{"formula": "InGaZnO4 in the amorphous state", "case": "O atom (bonded to 3 In and 1 Zn; 2.80 Å from the defect) at an O vacancy holding two H (charge 0; as two H on metals; the missing O was bonded to 2 In, 1 Ga and 1 Zn; nearest metals Ga at 2.1 Å, In at 2.2 Å, Zn at 2.3 Å, In at 2.5 Å and Zn at 3.2 Å)", "xc": "r2SCAN", "remark": "such values missed their lab check; a learned potential made the glass", "¹⁷O quadrupole coupling C_Q (eQV_zz/h) [MHz]": -1.30, "electric-field-gradient (EFG) asymmetry η": 0.89}